Within PBE0-D3(BJ)//ωB97X-D3(BJ), the gas-phase dissociative ionization e⁻ + RhF(OH) → RhF + OH⁺ + 2 e⁻ (remark: not checked against measurements) is found to have a thermodynamic threshold (T = 0 K) of 16.38 eV. Within DFT (PBEsol), S at the coincidence boundary between Cu (001) and TiN (001) (one solute atom per 0.83 nm², matched at 13:9 surface cells, rotated by 33.7°, TiN strained by 1.5% and 1.5%) (remark: the same calculation in r2SCAN missed its lab check; an idealized interface, with no sites tried inside the TiN) is found to have a Rice-Wang embrittlement energy per solute atom, signed negative for embrittlers and positive for cohesion enhancers, solute ending up on the TiN fracture surface of 0.36 eV. A Ga atom (neighbours O at 1.88, 1.90, 1.98, 1.98 and 2.01 Å; nearest metal Ga at 2.88 Å; 4.74 Å from the defect) at an O vacancy holding one H (charge 0; as H on metal; the missing O was bonded to 3 Ga; nearest metals Ga at 1.9 Å, Ga at 1.9 Å, Ga at 2.0 Å, Ga at 3.1 Å and Ga at 3.6 Å) in amorphous oxide of In and Ga in the atomic ratio 1:5 was studied in LAK on r2SCAN geometries (remark: not checked against measurements; a learned potential made the glass; the isotropic part lacks core polarization; this form is never the stable one in HSE06), where its isotropic component of the ⁶⁹Ga hyperfine coupling tensor equals 44.2 MHz, its principal hyperfine parameter A$_{ii}$(⁶⁹Ga), smallest by absolute value equals 43.0 MHz, its gallium-69 principal hyperfine parameter A of intermediate magnitude equals 43.0 MHz and its ⁶⁹Ga hyperfine coupling A$_{zz}$ (largest-magnitude principal value) equals 46.6 MHz. the transition state of the gas-phase protolysis Ru(EtCp)(dmpd) + CH3OH → Ru(CH3O)(EtCp) + Hdmpd (singlet path; Hdmpd: 2,4-dimethyl-1,3-pentadiene, dmpd: 2,4-dimethylpentadienyl) was studied in ωB97X-D3(BJ), where its modulus of the imaginary frequency ω‡ equals 1320 cm⁻¹ and its total Hirshfeld charge of the reactant 1 fragment equals 0.09 e. Within DFT (r2SCAN), densified a-SiO$_2$ with one extra Al atom (charge +1, mean over cells' lowest sites) (remark: this method missed its lab check; the glass is a bond-switching model) is found to have a shortest interatomic distance from Al of 1.70 Å. Within HSE06 (relaxed in HSE06), fluorine incorporated in place of oxygen in an amorphous oxide of In, Ga and Zn in the atomic ratio 1:3:6 (at an O site originally bonded to Ga at 1.84 Å, Zn at 1.99 Å, Zn at 2.01 Å, Zn at 2.07 Å) (remark: a learned potential made the glass; not checked against measurements; one site in one model) is found to have a (+1/-1) thermodynamic transition level below the conduction band edge of -0.51 eV. nitrogen incorporated in place of oxygen in an amorphous oxide of In, Ga and Zn in the atomic ratio 2:1:1 (at an O site originally bonded to Ga at 1.86 Å, Ga at 1.88 Å, Zn at 2.10 Å, In at 2.14 Å, Fermi level at the conduction band minimum, against ½N2 and ½O2) was studied in HISS (remark: a learned potential made the glass; not checked against measurements, and a related check on crystals missed; one site in one model), where its energy required to form the defect in charge state +1 equals 6.12 eV and its energy required to form the defect in charge state -1 equals 3.24 eV. the reaction Al(CH3)2* + WBr5* → Al(CH3)2Br* + WBr4* on W(110) was studied in r2SCAN+rVV10//rev-vdW-DF2 (remark: the same calculation in rev-vdW-DF2 missed its lab check; close to its periodic image, so may depend on the cell's size; only an estimate, as no saddle converged; a reactant or product has no intact minimum; the top lies below the separated reactants or products), where its transition-state energy relative to the separately adsorbed reactants equals -0.32 eV. the AsCl + Cl channel of gas-phase AsCl$_2$ dissociation was studied in ωB97M-V//ωB97X-D3(BJ) (remark: not checked against measurements), where its 0 K bond dissociation energy equals 3.18 eV. Within r2SCAN molecular dynamics, one impact of a neutral 6.8 eV Xe atom on bare Pt(111) (incident at 30° from the normal, on a line that passes 1.73 Å from Pt at the top and 1.21 Å from Pt at the top, slab at 0 K, at the moment of the greatest force on the projectile) (remark: one trajectory, not a mean) is found to have a force F exerted on the projectile of 11.3 eV/Å, a distance from the impinging particle to its closest platinum neighbor of 2.22 Å, a projectile depth d below the host's uppermost atom (d < 0 above it) of -1.64 Å and a kinetic energy of the projectile of 1.80 eV. Within DFT (r2SCAN), an indium-vacancy complex in Rh (Fm$\bar{3}$m) (in the lowest form on its migration path) (remark: the same calculation in PBEsol missed its lab check) is found to have a lowest principal elastic dipole moment (positive sign: defect expands the lattice) of -1.3 eV, a middle principal value of the elastic dipole tensor P$_{ij}$ (positive = expands the crystal) of 1.3 eV and an elastic dipole tensor, max. principal value (> 0 for expansion) of 2.7 eV. Within r2SCAN ΔSCF on r2SCAN+rVV10 geometries, an O atom (in ClMoO2; bonded to Mo; accepting an H bond from O; one of 2 alike) of the adsorbed product of the step O-H* + MoO2Cl2 → O-MoO2Cl* + HCl on InGaZnO$_4$ (amorphous, 6.9 surface OH per nm²) (coverage 0.86 per nm²) (remark: its lab check passed, but had no case like this; one small patch, and a learned potential made the glass; the surface is metastable, as it has a lower form; the product may have lower forms; less sure, as electrons probably drifted into a level that the hole pulls down) is found to have an O 1s core-level binding energy (CLBE, from the surface's pre-adsorption vacuum level, aligned to one measured peak) of 535.91 eV, a ΔBE(O 1s) vs. the substrate peak of 1.36 eV and an O 1s core-level shift from the substrate line (final-state part only) of 0.09 eV. Within optB88-vdW//rev-vdW-DF2, MoO$_2$NCl(ads) on β-Mo$_2$N(001) (Mo/N-term.) (remark: the same calculation in rev-vdW-DF2 missed its lab check) is found to have a formation energy (reference states: Mo(s), HCl(g), NH$_3$(g), H$_2$O(g), H$_2$(g)) of -4.16 eV. Within optB88-vdW//rev-vdW-DF2, CuAl(310) (C2/m) (outer planes as cut: Al/Cu/Cu/Al2 at depths of 0.0/0.2/0.5/0.9 Å, axes: 12.1 × 4.1 × 6.9 Å) (remark: not checked against measurements) is found to have a workfunction of 4.43 eV. gaseous AsCl2(SMe)⁻ (doublet, anion of: dichloro(methanethiolato)arsine) was studied in ωB97X-D3(BJ), where its center-to-ligand d$_{min}$(As–Cl) equals 2.434 Å, its maximum centre-to-ligand As–Cl distance equals 2.498 Å, its As–S interatomic distance equals 2.232 Å, its angle Cl-As-Cl equals 180 deg, its minimum bond angle θ(Cl–As–S) equals 83 deg and its maximum Cl-As-S angle equals 96 deg. Within r2SCAN ΔSCF on HSE06 geometries, an O atom (bonded to 4 Al at 1.81 to 1.99 Å; 3.9 Å from the defect's centre; 3.2 Å into the amorphous Al2O3 from the interface) at an O vacancy (charge +2; 5.8 Å into the amorphous Al2O3 from the interface) in a stack of Al$_2$O$_3$/In$_{0.5}$Ga$_{0.5}$As(001) stack (cation-terminated substrate) (remark: atoms' shifts narrowly missed their lab check; one small model of the interface; the alloy is an ordered stand-in; atoms move off their sites) is found to have an O 1s BE shift vs. the same atom without the defect of 1.43 eV. The reaction Hf(acnac)* + Hacnac(g) → Hf(acnac)2* + H* (on O) (acnac = 4-iminopent-2-en-2-olate) at a top Hf atom (originally bonded to 6 O) on unmodified ($\bar{1}$11) face of monoclinic-phase HfO$_2$ (1.31 nm² cell) was studied in r2SCAN+rVV10 (remark: not checked against measurements; a state may be metastable), where its ΔE$_{rxn}$ for the ligand-uptake step equals -1.63 eV. Within rev-vdW-DF2, Ta in place of one Al atom 5.3 Å below the Al-terminated Al3Ta(110) surface (remark: this method missed its lab check on pure metals) is found to have an E$_f$(Ta_Al) with respect to solid Ta and Al of 1.41 eV. Randomly located rhodium vacancy defects (V_Rh) in RhSi (P2$_1$3) (6.2 per 100 lattice sites, or 12% of the Rh sites) was studied in DFT (PBEsol), where its rms displacement u$_{rms}$ of atoms from their lattice sites equals 0.11 Å and its largest principal strain against the perfect crystal at equal volume (in any cell, uncertain by up to 2 points) equals 0.2 %. interstitial hydrogen near the interface between amorphous Al$_2$O$_3$ and the underlying amorphous InGaZnO$_4$ (1.7 Å into the amorphous InGaZnO4 from interface 1, bonded to 1 O at charge +1, bonded to 1 Ga + 1 In at charge -1, Fermi level at the VBM of amorphous InGaZnO4, against H2 molecules) was studied in DFT (r2SCAN) (remark: one site in one model; its depth differs with its charge; not checked against measurements), where its formation energy of the -1 charge state equals 3.36 eV. The reaction [CHO2]* + Hf(NMe2)4 → NMe2* + [CHO2]Hf(NMe2)3* (Hf(NMe2)4 = tetrakis(dimethylamido)hafnium) at a full inhibitor layer of HCOOH (bound by HCOOH → CHO2* + ½ H2; 7.6 per nm²) on clean Ru(0001) (1.57 nm² cell, gas at 10 Pa) was studied in transition-state theory on rev-vdW-DF2//r2SCAN+rVV10 (remark: not checked against measurements; an inhibitor lifts off the surface, over an unknown barrier; includes a rearrangement of the surface; with estimated vibrations), where its log10 of the rate constant from the adsorbed state in s⁻¹ at 250 °C equals -12.3. Within transition-state theory on HSE06-D3(BJ)//r2SCAN+rVV10, the reaction O-H* + Hf(OtBu)4 → O-Hf(OtBu)3* + tBuOH (Hf(OtBu)4 = tetrakis(tert-butoxo)hafnium) on amorphous WO3 with 4.1 OH per nm² (a model of tungsten's native oxide) (1.46 nm² cell, gas at 10 Pa) (remark: not checked against measurements; an upper limit; one patch of a glass that a learned potential made) is found to have an Arrhenius activation energy of the gaseous product's desorption step, 250 °C of 1.01 eV and a lg(k$_{des}$/s⁻¹) for gaseous product desorption, T = 250 °C of 9.2. A vacancy on the P sublattice of cubic AlP (charge +3, no free-carrier scattering, 1e20 defects/cm³) was studied in r2SCAN + T-matrix and Boltzmann transport (remark: this method missed its lab check on dopants that give free carriers; the defect's scattering is probably a little low; a lower structure may have been missed; this charge state may not be the stable one), where its 300 K lattice thermal conductivity with phonon MFPs boundary-limited to 20 nm equals 8.95 W m-1 K-1, its 300 K lattice thermal conductivity with phonon MFPs boundary-limited to 100 nm equals 15.5 W m-1 K-1 and its 300 K lattice thermal conductivity with phonon MFPs boundary-limited to 1000 nm equals 24.0 W m-1 K-1. Within PBE0-D3(BJ)//ωB97X-D3(BJ), the gas-phase ion-pair formation e⁻ + Ru(acac)(CO) → Ru(acac)⁻ + CO⁺ + e⁻ (acac: acetylacetonato) (remark: not checked against measurements) is found to have a thermodynamic threshold (T = 0 K) of 15.95 eV. Within B2GP-PLYP-D3(BJ)//ωB97X-D3(BJ), the gas-phase dissociation MoCp(CO)(NO) → MoCp(CO) + NO (remark: not checked against measurements; a ground state's spin is unsure; spin-contaminated) is found to have a 0 K bond dissociation energy of 3.90 eV. Within r2SCAN+rVV10, an N atom (in C12H33N4Ti; bonded to 2 C and Ti; N-C 1.45 to 1.46 Å, N-Ti 1.90 Å; one of 2 alike) of reacted Ti(NEtMe)4 (turned into C12H33N4Ti (with H from the slab, on O)) on silanol-terminated SiO$_2$ (α-cristobalite, (101) face) with 4.9 single ≡Si–OH sites per nm² (coverage 0.61 per nm²) (remark: other products may be lower) is found to have a height along the surface normal, measured from the adsorbate-free slab's topmost heavy atom of 2.1 Å. rock salt Al0.75Sc0.25N with Ca on 12.5% of the cation sites and compensating vacancies on 4.17% of the N sites (stress-free, one quasi-random Al30Sc12Ca6N46 cell) was studied in r2SCAN+rVV10 (remark: this method missed its lab check), where its ΔE relative to wurtzite equals 113.3 meV per formula unit. Within DFT (r2SCAN), Si at the Σ11 (113)[1-10] symmetric tilt grain boundary in fcc Al (one solute atom per 0.93 nm²) (remark: only its sign was checked against measurements) is found to have a Rice-Wang ΔW$_{sep}$ per solute, most favorable free-surface site on either side of the fracture (< 0 embrittling) of -0.25 eV and a change in ideal work of separation per area, solute in its most stable free-surface site on either side of -0.04 J/m^2. Within r2SCAN+rVV10, the reaction Al* + en(g) → Al(en)* (en = ethylenediamine) at a top Al atom (originally bonded to 3 O and 3 F) on fluorinated α-Al$_2$O$_3$(0001) with 15.3×10¹⁴ F/cm² (1.37 nm² cell) (remark: not checked against measurements) is found to have a ΔE$_{rxn}$ for the ligand-uptake step of -0.61 eV. the gas-phase dissociative ionization e⁻ + Hf(NMe2)3(NEtMe) → Hf(NMe2)3 + NEtMe⁺ (rearranged) + 2 e⁻ was studied in ωB97M-V//ωB97X-D3(BJ) (remark: not checked against measurements), where its thermodynamic threshold (T = 0 K) equals 9.36 eV. Within ωB97M-V//ωB97X-D3(BJ), the SiOF + F channel of gas-phase SiOF$_2$ dissociation (remark: not checked against measurements) is found to have a 0 K bond dissociation energy of 6.16 eV. CH3N(CH2)CH2CH(CH3)O adsorbed on Ni-terminated δ-Ni2Si(100) (axes b < a < c) was studied in rev-vdW-DF2, where its minimum bond length from adsorbed-species carbon to surface nickel equals 1.94 Å, its minimum bond length from adsorbed-species nitrogen to surface nickel equals 1.99 Å, its minimum bond length from adsorbed-species oxygen to surface silicon equals 1.73 Å, its minimum bond length from adsorbed-species oxygen to surface nickel equals 2.15 Å, its d$_{max}$(C-N) within the adsorbate equals 1.48 Å and its longest C-C bond length in the adsorbate equals 1.56 Å.